Computed values

Within r2SCAN meta-GGA, Au3Pt10Zn9 (C2/m) is found to have a magnetic moment per atom of 0.00 μB per atom.
Within r2SCAN+rVV10, As7Cs4Ni3Ta2Zn2 (P-4m2) is found to have a magnetic moment per atom of 0.00 μB per atom.
L12 Ga3Sc (Pm-3m) was studied in BEEF-vdW, where its magnetic moment per atom equals 0.00 μB per atom.
Within r2SCAN meta-GGA, MoZn12 (Im-3) is found to have a magnetic moment per atom of 0.00 μB per atom.
KN18Sc2Si6W6 (C2/m) was studied in r2SCAN meta-GGA, where its magnetic moment per atom equals 0.00 μB per atom.
Within r2SCAN meta-GGA, Ge7Si25 (P1) is found to have a magnetic moment per atom of 0.00 μB per atom.
CoNi4Be2Bi (P4/nmm) was studied in r2SCAN meta-GGA, where its magnetic moment per atom equals 0.00 μB per atom.
N2PoZr2 (P42/nmc) was studied in r2SCANh, where its magnetic moment per atom equals 0.00 μB per atom.
Ca2N3Ta (Cmc21) was studied in r2SCAN meta-GGA, where its magnetic moment per atom equals 0.00 μB per atom.
Within r2SCAN+rVV10, ilmenite-type CuVO3 (R-3) is found to have a magnetic moment per atom of 0.00 μB per atom.
Within r2SCAN meta-GGA, Ga6K22Te7 (Fm-3m) (remark: the magnetic order is undecided) is found to have a magnetic moment per atom of 0.06 μB per atom.
Within r2SCAN meta-GGA, GeSi2O6 (Pbcn) is found to have a magnetic moment per atom of 0.00 μB per atom.
WSb6O12 (R-3) was studied in r2SCAN meta-GGA, where its magnetic moment per atom equals 0.00 μB per atom.
Within r2SCAN+rVV10, Ca5O13V3 (P-6) is found to have a magnetic moment per atom of 0.00 μB per atom.
HfO8Pb3 (P-421m) was studied in r2SCAN meta-GGA, where its magnetic moment per atom equals 0.00 μB per atom.
SiW2 (Fddd) was studied in r2SCAN meta-GGA, where its magnetic moment per atom equals 0.00 μB per atom.
Within r2SCAN meta-GGA, Ag2MoO4 (silver molybdate) (Fddd) is found to have a magnetic moment per atom of 0.00 μB per atom.
Within r2SCAN meta-GGA, Ir2Pt4VW5 (I-4m2) is found to have a magnetic moment per atom of 0.00 μB per atom.
Within r2SCAN+rVV10, TaNF2 (P-6m2) is found to have a magnetic moment per atom of 0.00 μB per atom.
Within r2SCAN meta-GGA, Al2CoCu (P4/mmm) is found to have a magnetic moment per atom of 0.00 μB per atom.
Hf3AgC2 (P63/mmc) was studied in r2SCAN meta-GGA (remark: the magnetic order is undecided), where its magnetic moment per atom equals 0.04 μB per atom.
Within r2SCAN meta-GGA, BaO2Pb (C2/c) is found to have a magnetic moment per atom of 0.00 μB per atom.
CuPSe (Pbcn) was studied in r2SCAN meta-GGA, where its magnetic moment per atom equals 0.00 μB per atom.
Within HSE06 hybrid DFT, La4Mg3O18W3 (C2/m) is found to have a magnetic moment per atom of 0.00 μB per atom.